Simulation summary

According to r²SCAN, a P-on-Te substitution in La2TeH4 (R-3m) (P doping level: 14.3%) has a net spin moment of the cell of 1 μB.